{"formula": "H-terminated GaN(000-1) apart from the reaction site", "case": "reaction C2H5* + H* → C2H6(g) (recombinative desorption) at two neighbouring top atoms (N-C2H5 and N-H), three out of four top-layer atoms carry H, 1.05 nm² simulation cell", "xc": "rev-vdW-DF2//r2SCAN+rVV10", "remark": "r2SCAN+rVV10 missed its lab check on barriers; a spin crossing wasn't calculated", "overall barrier (largest rise from any state to a later one, desorption included) [eV]": 3.92}
{"formula": "α-AlF3(11-20)", "case": "ligand transfer F* + AlCl(CH3)2 → Cl* + AlF(CH3)2, which hands Cl to a top Al atom (originally bonded to 5 F), 1.39 nm² cell", "xc": "rev-vdW-DF2//r2SCAN+rVV10", "remark": "r2SCAN+rVV10 missed its lab check on barriers; a higher saddle may lie on the way; a lower path may exist; a more strongly bound state lies off this path", "overall barrier (largest rise from any state to a later one, desorption included) [eV]": 1.78}
{"formula": "(2×1) Si(100) with one hydrogen atom chemisorbed on each atom of the surface dimers", "case": "etch step (*Si)2SiBr2 → the surface without it + SiBr2(g) (SiBr2 leaving; once the site has reacted with 1 HBr), periodic slab with a lateral area of 1.18 nm²", "xc": "HSE06-D3(BJ)//r2SCAN+rVV10 with a ωB97M-V cluster correction", "remark": "r2SCAN+rVV10 missed its lab check on barriers; a lower path may exist; the products lie above the transition state; the saddle covers only part of the step", "overall barrier (largest rise from any state to a later one, desorption included) [eV]": 3.57}
{"formula": "hydrogen in-diffusion at the Si/Ti-terminated C54-TiSi2(131) surface", "case": "axes a < b < c, the most weakly bound atom of an adsorbed layer of 9.5 H atoms/nm² (7 per cell), with the others left on the surface, from its most stable site up to 2.15 Å deep to that 2.15 to 4.3 Å deep", "xc": "RPBE on rescaled rev-vdW-DF2 geometries", "remark": "not checked against measurements", "overall barrier (without zero-point energy) [eV]": 0.46}
{"formula": "fluorinated wurtzite ZnO (10-10) surface with an F coverage of 11.9 nm⁻²", "case": "ligand transfer F* + CF3COOH → CF3COO* + HF, which hands CF3COO to a top Zn atom (originally bonded to 4 F and 1 O), lateral cell area of 1.34 nm²", "xc": "r2SCAN+rVV10", "remark": "this method missed its lab check on barriers; a lower path may exist; the barrier may be largely the molecule's release from another site; the product has a lower form; the saddle may be that of another motion; the surface is metastable, as it has a lower form", "overall barrier (largest rise from any state to a later one, desorption included) [eV]": 1.05}
{"formula": "hydroxylated α-Al2O3 substrate, (0001) face, bridging OH site density 15.3 nm⁻²", "case": "reaction O-H* + TiCl4 → O-TiCl3* + HCl (first ligand exchange), 1.37 nm² slab cell", "xc": "ωB97M-V//r2SCAN+rVV10", "remark": "r2SCAN+rVV10 missed its lab check on barriers; the path ends above the lowest product, and the step's own rise may be far lower", "overall barrier (largest rise from any state to a later one, desorption included) [eV]": 1.08}
{"formula": "inward N diffusion step at the CoSi(100) surface terminated by Co and Si", "case": "weakest-bound atom of a 5.1 atoms/nm² N adlayer (4 per supercell), from its preferred adsorption site to its preferred subsurface site in the top 2.15 Å, others still adsorbed", "xc": "r2SCAN+rVV10 on rescaled rev-vdW-DF2 geometries", "remark": "not checked against measurements; the slab may have a lower magnetic state; metastable, as a structure with two adatoms bonded lies lower; the saddle leads to a state with a displaced host atom", "overall barrier (without zero-point energy) [eV]": 0.90}
{"formula": "outward diffusive transport of O at the mixed Al–Ru termination of RuAl(110)", "case": "oxygen at 1.3 atoms/nm², resurfacing from the most favorable site at most 2.15 Å deep to the most favorable surface site", "xc": "r2SCAN+rVV10 on rescaled rev-vdW-DF2 geometries", "remark": "not checked against measurements; the slab may have a lower magnetic state", "overall barrier (without zero-point energy) [eV]": 0.03}